Calculations on the cleavage of the Si–O bond by HF in water for the Si(OH)₃-OSi(OH)F₂ cluster model of SiO₂ (3 extra explicit H2O, [etchant] = 1 M, associative pathway) with LC-ωPBE-D3(BJ)/SMD//B3LYP-D4 (remark: this method missed its lab check) yield a Gibbs free energy of the reactant complex relative to the separated reactants at 25 °C of 9.7 kJ/mol, a free energy of TS1 with respect to the isolated reactants at 25 °C (Si–F formation with 2 H transfers) of 39.7 kJ/mol, a ΔG of the adduct intermediate with respect to the separate reactants at 25 °C of 24.6 kJ/mol, a ΔG(separated reactants → TS2) for Si–O bond cleavage with transfer of hydrogen at 25 °C of 38.7 kJ/mol and a ΔGPC relative to isolated reactants (T = 25 °C) of 5.3 kJ/mol.
With LC-ωPBE-D3(BJ)/SMD//B3LYP-D4 with no outer waters, we obtain for the aqueous conversion of [Cu(S2O3)(H2O)3]⁻ (roughly seesaw, singlet, ligand bound by 1 S) to [Cu(S2O3)(H2O)]⁻ (linear, singlet, ligand bound by 1 S) (balanced by liquid water; ligand, in any protonation state: thiosulfate) (remark: not checked against measurements) a standard Gibbs energy difference (products − reactants) at 25 °C of -8.3 kJ/mol.
Calculations on the reaction Mo(MeCp)(CO)2(NO) → O* + C8H7MoNO2* (Mo(MeCp)(CO)2(NO) = dicarbonyl(methylcyclopentadienyl)(nitrosyl)molybdenum) at a full inhibitor layer of (dimethylamino)trimethylsilane (bound by SiMe3(NMe2) → SiC5H14N* + ½ H2; 2.0 per nm²), less one molecule per cell, on bare W(110) (1.48 nm² cell, gas at 10 Pa) with transition-state theory on rev-vdW-DF2//r2SCAN+rVV10 (remark: not checked against measurements; an upper limit; with estimated vibrations) yield a log10 of the reactive sticking coefficient at 250 °C of 0.0.
With r2SCAN+rVV10, we obtain for titanium-doped HfO₂, monoclinic P21/c polymorph, 6.25% cation-site doping (polar-phase (001) in-plane lattice, ε∥ = -1%, this phase in its lowest-energy epitaxial orientation, single quasirandom Hf₃₀Ti₂O₆₄ supercell) (remark: not checked against measurements) a mean static dielectric constant at fixed strain of 18.0, an out-of-plane static permittivity at fixed strain, long axis along the film normal and twofold axis in plane of 15.1, an orientationally averaged ε∞ of 4.74, a smallest principal component of the clamped static dielectric tensor of 14.6, a middle eigenvalue of the static dielectric tensor at fixed strain of 19.3 and an ε_max^S (static, largest principal value) of 20.2.
With RPBE//r2SCAN+rVV10, we obtain for the reaction Zr(CO)* + CO(g) → Zr(CO)2* at a top Zr atom (originally bonded to 6 F) on β-ZrF4(100) (1.54 nm² cell) (remark: not checked against measurements) a reaction energy of the ligand uptake step of 0.36 eV.
With DFT (r2SCAN), we obtain for a Ga atom (neighbours O at 1.82, 1.85, 1.85 and 1.88 Å; nearest metal Zn at 2.85 Å) in InGaZnO₄ quenched into the amorphous state at 3 K ps⁻¹ (quenched sample no. 5, free of defects) (remark: not checked against measurements; a learned potential made the glass) an initial-state Ga 1s core-level shift (CLS) from the mean Ga binding energy in the defect-free film of 0.00 eV.
With r2SCAN ΔSCF on r2SCAN+rVV10 geometries, we obtain for an F atom (bonded to Xe, and to Hf of the surface) of intact adsorbed XeF2 on hydroxylated m-HfO₂(1̄11) with terminal and bridging OH coverages of 2.3 and 2.3 nm⁻² (coverage = 0.76/nm2) (remark: not checked against measurements; at best metastable, as a reacted form is lower; less sure, as electrons probably drifted into a level that the hole pulls down) a F 1s BE shift (reference: F attached to Xe in XeF₂ vapor) of -0.76 eV and a core-hole screening part of the F 1s CLS relative to F bonded to Xe in an isolated XeF₂ molecule of -1.69 eV.
Calculations on Al(C₂H₅)₂F surface species on a RuAl(100) slab with aluminum termination with detailed balance with unit sticking on r2SCAN+rVV10//rev-vdW-DF2 (remark: the same calculation in rev-vdW-DF2 missed its lab check on binding energies) yield a log10 k_des (s⁻¹) at 200 °C of -5.5, a log10 k_des (s⁻¹) at 300 °C of -1.3 and a log10 k_des (s⁻¹) at 400 °C of 1.7.
Calculations on the cleavage of the Si–O bond by NH₃ in water for the Si(OH)₃-OSi(OH)₃ cluster model of SiO₂ (3 extra explicit H2O, [etchant] = 1 M, associative pathway) with PBE0-D3(BJ)/SMD//B3LYP-D4 (remark: this method missed its lab check; the change with temperature is unreliable) yield a decadic logarithm of the Eyring–Polanyi rate per bond in s⁻¹ at 80 °C with etchant at 1 mol dm⁻³ of -2.7.
With r2SCAN+rVV10//rev-vdW-DF2, we obtain for the reaction Mo((CH3)3CN)2(N(CH3)2)* → Mo((CH3)3CN)2* + N(CH3)2* on Mo(111) (remark: the same calculation in rev-vdW-DF2 missed its lab check) an ETS − EIS, with the adsorbed reactant as initial state of 0.09 eV.
Calculations on the fourth transition state in the aqueous cleavage of the Si-N bond of Si(NH2)2F-NHSiH3 (a cluster model of silicon nitride) by water (4 further explicit waters, in pure water, associative path; at this point: H transfer) with ωB97M-V/SMD//B3LYP-D4 yield a Si-N Wiberg bond order (bond to the leaving group) of 0.56, an IAO net charge q(Si) of the central atom of 1.82 e and a q_IAO(leaving N) of -1.04 e.
With ωB97M-V//ωB97X-D3(BJ), we obtain for the splitting of a free VOBr₂ molecule into neutral VBr₂ and O fragments (remark: not checked against measurements; unsure, as CCSD(T) disagrees) a bond dissociation energy at 0 K of 5.44 eV.